Computed values

Calculations on Au1 Ba8 Cu3 Ir4 [R3m, no. 160] with PET-OMat-S (machine-learned potential) yield an energy of mixing from Ba2IrCu and Ba2IrAu in the R3m structure of 6.065 meV/atom.